Simulation summary

Crystal & Symmetry & System & Theory & Remark & Isotropic hyperfine parameter a(⁶⁹Ga) [MHz] & b(⁶⁹Ga) (axial hf term, A∥ = a + 2b) [MHz] \\
\hline
wurtzite GaN & P63mc & B on Ga's site next to Mn on Ga's site, charge -1, spin 5/2, about C1 symmetry, nucleus: Ga with 4 N at 1.90 to 1.97 Å, 3.2 Å from the atom with the most spin & r2SCAN on HSE06 geometries & the isotropic part lacks core polarization; in a test radical the isotropic part was over 25% off the all-electron value & 9.52 & 0.52 \\
beta-gallium oxide & - & F$_{O}$–Li$_{Ga}$, charge 0, spin 1/2, on the Ga site with 4 O at a mean 1.84 Å and the O site with 3 Ga at a mean 1.91 Å, about C1 symmetry, nucleus: Ga with 4 O at 1.82 to 1.86 Å, 3.31 Å from the atom with the most spin & r2SCAN on HSE06 geometries & the isotropic part lacks core polarization; in a test radical the isotropic part was over 25% off the all-electron value & -21.1 & 0.61 \\